Computed values

Crystal; Theory; Remark; Stretched Zr-Br bond length in the TS geometry (bond breaking) [Å]; Transition-state Al–Br distance for the bond being formed [Å]; TS imaginary mode frequency with a frozen slab (absolute value) [cm^-1]; net Bader charge of the adsorbate at the transition state [e]; Zero-point energy correction to the forward activation energy [eV]
Br abstraction from ZrBr4* by adsorbed Al(CH3CH(CH2)CH3)2, giving Al(CH3CH(CH2)CH3)2Br* and ZrBr3*, on D023-structured ZrAl3(110) with Al termination; rev-vdW-DF2; further bonds break past the saddle; 3.76; 3.51; 51; -1.95; -0.03